Computed values

La2MnCo3As4 in P-4m2; DFT (r2SCAN); net magnetization: 0.18 Bohr magnetons per atom
CsNaFeO3 in Cmcm; r2SCAN+U; net magnetization: 0.00 Bohr magnetons per atom